{"formula": "clean W(110)", "case": "full inhibitor layer of diethyl sulfide (bound by Et2S → C2H5S* + C2H5*), supercell area 1.48 nm², surface density 2.7 molecules per nm²", "xc": "r2SCAN+rVV10", "⟨d(S–W)⟩ for bonds to the surface [Å]": 2.44, "mean qB of the largest adsorbed fragment of each molecule [e]": -0.69, "inhibitor-induced change in the dipole moment of the cell, relative to the uninhibited surface, positive if its positive end points away from the surface [e Å]": 1.83}
{"formula": "amorphous WO3 with 4.1 OH per nm² (a model of tungsten's native oxide)", "case": "full inhibitor layer of butanethiol (bound by BuSH + OH* → C4H9S* + H2O), 1.46 nm² cell, 4.1 molecules per nm²", "xc": "r2SCAN+rVV10", "remark": "one patch of a glass that a learned potential made; the full layer is unfavourable at 200 °C and 100 Pa; this layer may not form", "⟨d(S–W)⟩ for bonds to the surface [Å]": 2.42, "mean qB of the largest adsorbed fragment of each molecule [e]": -0.25, "inhibitor-induced change in the dipole moment of the cell, relative to the uninhibited surface, positive if its positive end points away from the surface [e Å]": 1.02}